Formula & Space group & System & Theory & Remark & Total spin magnetic moment of the cell [Bohr magnetons] & Largest local spin magnetic moment μ$_{spin}$ [Bohr magnetons] \\
\hline
MgMnTe$_2$ & P-4m2 & substitutional Fe impurity at the Mn site, substituted fraction x = 1/8 & GGA-PBEsol & - & 1 & 4.325 \\
BeZnSe2 & I-42d & In substituting for Zn, 1 in 8 & r²SCAN+rVV10 & doubtful & 0.111 & 0.031 \\